Formula & Space group & System & Theory & Remark & Result \\
\hline
C3Ca3Se & P1 & at 600 K & r2SCAN meta-GGA & - & median heat-carrier MFP 6.7 nm; median vg (heat carriers) 3.7 km s⁻¹; κ-weighted median phonon relaxation time 1.7 ps \\
BiO4Zr & P-1 & holes & r²SCAN+SOC & The undoped crystal's own electrons and holes change the coefficient by 10 μV/K or more up to 10¹⁸ per cm³ at 900 K, and the second set's often at heavier doping and lower temperature too. Those values hang on the gap, and on giving electrons and holes the same relaxation time. r2SCAN usually makes a gap too narrow. HSE06 gives these bands a gap of 2.26 eV & (PF/τ)_max (300 K) 8.3 ×10¹⁰ W/(m K² s); (PF/τ)_max (600 K) 8.0 ×10¹⁰ W/(m K² s); (PF/τ)_max (900 K) 8.0 ×10¹⁰ W/(m K² s) \\
Cu8O8(NO3) & Fmm2 & - & r2SCAN meta-GGA & has imaginary modes; without LO-TO splitting & highest Γ-point phonon frequency 1402 1/cm \\
MgS2Zn & Pna21 & - & HSE06 hybrid DFT & - & ε_inf 4.34; optical refractive index 2.08; birefringence δ 0.023; optical reflectivity at photon energies below Eg 0.124; clamped-ion polarisability 10.6 Å³ per formula unit \\